Calculated properties

Crystal & Space group & Theory & Formation enthalpy [eV atom⁻¹] \\
\hline
tetragonal Ba$_2$Cu$_2$CdS$_4$ & P$\bar{4}$m2 & DFT-r2SCAN & -1.30 \\
KCr3S5 & C2/m & DFT-r2SCAN & -1.14 \\